Simulation summary

amorphous InGaZnO4, O atom (neighbours Ga at 1.92 Å (which has 5 O), Zn at 1.92 Å (3 O), Zn at 1.97 Å (4 O); 3.32 Å from the defect) at an O vacancy (charge 0; the missing O was bonded to 1 In, 1 Ga and 2 Zn; nearest metals Ga at 1.8 Å, In at 2.3 Å, Zn at 2.5 Å, Zn at 2.5 Å and Zn at 3.2 Å) | DFT (r2SCAN) (remark: such values missed their lab check; a learned potential made the glass) | quadrupole coupling C_Q of ¹⁷O 2.87 MHz | field-gradient asymmetry η 0.76
gaseous Ir(MeCp)(chd)⁺, doublet, cation of: (1,3-cyclohexadiene)(methylcyclopentadienyl)iridium | ωB97X-D3(BJ) | shortest Ir-C distance (center to ligand) 2.150 Å | longest Ir-C distance (center to ligand) 2.221 Å | MeCp-Ir-chd angle 163 degrees
monoclinic HfO2 (P21/c), La on Hf's site next to a vacancy of O, charge 0, spin 1/2, on the O site with 3 Hf at a mean 2.08 Å, about C1 symmetry, nucleus: O with 4 Hf at 2.12 to 2.29 Å, 2.12 Å from the atom with the most spin | hybrid DFT (HSE06) | isotropic ¹⁷O hyperfine coupling a -18.8 MHz | axial ¹⁷O hyperfine coupling b (A∥ = a + 2b) -1.96 MHz | quadrupole coupling eQVzz/h of ¹⁷O -1.01 MHz | field-gradient asymmetry η 0.38 | net spin on the atom (in its Voronoi cell) 0.015 electrons | net s spin on the atom (in its PAW sphere) 0.002 electrons
SiH3Cl* on tetragonal MoSi2(110) (Mo/Si termination) | rev-vdW-DF2 | shortest bond from adsorbate Si to surface Mo 2.52 Å | shortest bond from adsorbate H to surface Mo 1.81 Å | shortest bond from adsorbate Cl to surface Mo 2.58 Å | longest Si-H bond length within the adsorbate 1.76 Å | Si-Cl bond length within the adsorbate 2.42 Å
amorphous SiO2 with 4.1 OH groups/nm², C atom (in C5H13O2Si; bonded to 2 H, C and Si) of the adsorbed product of the step O-H* + Si(nPr)(OMe)3 → O-Si(nPr)(OMe)2* + MeOH, surface coverage 0.69 nm⁻² | r2SCAN+rVV10 (remark: one small patch, and a learned potential made the glass; the surface is metastable, as it has a lower form; the product may have lower forms) | bond length C-H 1.10 Å | bond length C-C 1.54 Å | bond length C-Si 1.84 Å | height above the adsorbate-free surface's top heavy atom 2.2 Å
AlMe3 adsorbed on β-Si3N4(0001) with 6.0 F and 6.0 NH per nm², molecular adsorption, coverage 0.67 nm⁻² | RPA@PBEsol//r2SCAN+rVV10 (remark: not checked against measurements; counts from the monomer, though the vapour can be largely dimers; at best metastable, as a reacted form is lower in r2SCAN+rVV10) | adsorption energy (negative if bound) -0.53 eV
CrB-type calcium monosilicide | DFT (r2SCAN) (remark: not checked against measurements) | squared Drude plasma energy (along a) 7.42 eV² | squared Drude plasma energy (along b) 3.71 eV² | squared Drude plasma energy (along c) 11.1 eV²
Cl–Fe pair (neutral atoms, isolated), lowest state identified, atoms colliding head-on, vs. initial relative kinetic energy | scalar-relativistic ωB97M-V (remark: not checked against measurements) | distance of closest approach (at 1 eV) 1.580 Å | distance of closest approach (at 3 eV) 1.513 Å | distance of closest approach (at 10 eV) 1.363 Å | distance of closest approach (at 30 eV) 1.157 Å | distance of closest approach (at 100 eV) 0.892 Å | distance of closest approach (at 300 eV) 0.691 Å
reactant complex of the gas-phase oxidative addition Rh(EtCp) + HCl → RhH(EtCp)Cl, triplet electronic state | PW6B95-D3(BJ)//ωB97X-D3(BJ) (remark: not checked against measurements) | enthalpy at 298 K relative to the separated reactants -47.5 kJ/mol
clean (110) facet of W, reaction MoO2Cl2 → MoOCl2* + O* at a full inhibitor layer of acetic acid (bound by AcOH → C2H3O2* + ½ H2; 7.4 per nm²), 1.48 nm² periodic slab model | r2SCAN+rVV10 (remark: not checked against measurements; the inhibitors move aside, over an unknown barrier) | reaction energy (from the separated reactants to the adsorbed products) 0.53 eV
amorphous Si42C10O64 cell representing H-free SiOC with 9 at.% C, reaction Si-C + HF → Si-F + H-C of one molecule with one Si-C bond, at one 1.89 Å bond picked as typical, with the attacked Si bonded to 3 O and 1 C, and the leaving C to 4 Si at angles of 107°, 114° and 117° to the bond, in the product | r2SCAN+rVV10 (remark: the glass is a bond-switching model) | distance from the attacked Si to the leaving C 3.10 Å | distance from the attacked Si to the molecule's F 1.63 Å | distance from the molecule's F to the transferred H 1.97 Å | distance from the leaving C to the transferred H 1.07 Å
parallel bilayer of HfSe2 on GaSe with its upper layer shifted 7/12 of the cell's long diagonal from AbbA AbC stacking, sites lettered from the bottom, anions in capitals, strained to a common lattice, AbbA BcA is at 1/3 | r2SCAN+rVV10 (remark: not checked against measurements) | energy relative to AbbA BcA stacking 17.50 meV per unit cell | interlayer spacing between the facing atomic planes 3.324 Å | electrostatic potential step (vacuum above minus below) 3.7 mV
the gas-phase dissociative electron attachment e⁻ + RhCl2(NH2) → RhCl2⁻ + NH2 | r2SCAN-D4//ωB97X-D3(BJ) (remark: not checked against measurements; a ground state's spin is unsure) | thermochemical threshold energy at 0 K -0.87 eV
clean (0001) facet of Ru, reaction RuCp2 → C10H9Ru* + H* (by C-H scission; RuCp2 = bis(cyclopentadienyl)ruthenium) at a full inhibitor layer of aniline (bound by aniline → C6H6N* + ½ H2; 1.9 per nm²), 1.57 nm² periodic slab model | r2SCAN+rVV10 (remark: not checked against measurements) | transition-state energy (relative to the separated reactants) -0.51 eV | activation barrier (from the adsorbed state) 0.42 eV | shift of the transition-state energy by the inhibitor (inhibited less uninhibited surface, each at its best site) 1.57 eV | reaction energy (from the separated reactants to the adsorbed products) -1.33 eV
dissociative electron ionisation of an isolated CH2Br2 molecule into CH2Br⁺, atomic bromine and 2 outgoing electrons | r2SCAN-D4//ωB97X-D3(BJ) | thermochemical threshold energy at 0 K 11.41 eV
gas-phase reaction [BH2Me]2 → 2 BH2Me | PBE0-D3(BJ) (remark: not checked against measurements) | dissociation enthalpy at 298 K 154.1 kJ/mol | reaction entropy at 298 K and 1 bar 185 J/(mol K)
monoclinic zirconia, Sc–H complex (Sc_Zr–H_i), charge 0, C1 symmetry, local vibrational mode: the 2nd highest of 3, a bend or wag of H across its bond to O | DFT (r2SCAN) | isotope shift of the harmonic wavenumber (¹⁸O in place of ¹⁶O at an O 0.98 Å from the defect's H) -2.5 cm-1
non-crystalline In-Zn oxide of metal composition In:Zn = 1:3, Zn atom (neighbours O at 1.96, 1.99 and 2.01 Å; H at 1.78 Å; nearest metal Zn at 2.80 Å; 1.78 Å from the defect) at an O vacancy holding one H (charge +1; as H on metal; the missing O was bonded to 1 In and 3 Zn; nearest metals In at 1.9 Å, Zn at 2.0 Å, Zn at 2.0 Å, Zn at 2.3 Å and Zn at 3.4 Å) | HSE06 on r2SCAN geometries (remark: such values missed their lab check; a learned potential made the glass; includes a lasting rearrangement of the glass) | quadrupole coupling C_Q of ⁶⁷Zn 14.7 MHz | field-gradient asymmetry η 0.28
gas-phase dissociative ionization e⁻ + Ge(hmds) → Ge⁺ + hmds + 2 e⁻, hmds: bis(trimethylsilyl)amido | B2GP-PLYP-D3(BJ)//ωB97X-D3(BJ) (remark: not checked against measurements) | thermochemical threshold energy at 0 K 11.66 eV
gas-phase ligand exchange MoH2Cp2 + Al(CH3)2Cl → MoHCp2Cl + AlH(CH3)2 | transition-state theory with Eckart tunneling on ωB97M-V//ωB97X-D3(BJ) (remark: not checked against measurements) | log10 of the reaction probability per collision (100 °C, high-pressure limit) -19.3 | log10 of the reaction probability per collision (200 °C, high-pressure limit) -16.6 | log10 of the reaction probability per collision (300 °C, high-pressure limit) -14.8 | log10 of the reaction probability per collision (400 °C, high-pressure limit) -13.5
aqueous-phase [Mn(H3SiO4)(H2O)5]+, octahedral, sextet, ligand bound by 1 O, protonated at O ×3; ligand, in any protonation state: silicate | ωB97M-V/SMD//B3LYP-D4 with no outer waters | HOMO energy -9.048 eV | LUMO energy (may be a diffuse state) 0.375 eV | continuum solvation energy -357.7 kJ/mol | dipole moment (about the center of mass) 13.00 D
bare tetragonal W2N(001), of the β-Mo2N type, reaction aniline → C6H6N* + H* (by C-H scission, on the surface's metal atoms), 1.46 nm² periodic slab model | RPBE//r2SCAN+rVV10 (remark: not checked against measurements; its electronic state is in doubt; the slab has a lower form) | reaction energy (from the separated reactants to the adsorbed products, with the surface annealed) -1.36 eV
vapor-phase ligand metathesis of SiCl(CH3)3 with Si2H6 giving SiH(CH3)3 and SiH3SiH2Cl | ωB97X-D3(BJ) | Si-Cl distance (reacting bond in the first reactant) 2.08 Å | Si-Cl Mayer bond order (reacting bond in the first reactant) 1.09 | Hirshfeld charge on the Si in the first reactant 0.39 e | Si-H distance (reacting bond in the second reactant) 1.49 Å | Si-H Mayer bond order (reacting bond in the second reactant) 0.95 | Hirshfeld charge on the Si at the reaction site in the second reactant 0.2 e
amorphous HfO2 on an amorphous InGaZnO4 substrate, model's only O atom bonded to two Hf and two Zn in the amorphous HfO2 in a stack | PBEsol on HSE06 geometries (remark: atoms' shifts narrowly missed their lab check; one small model of the interface; the band offset between the layers probably has the wrong sign) | initial-state O 1s binding-energy shift (relative to the mean line inside the amorphous InGaZnO4) -0.28 eV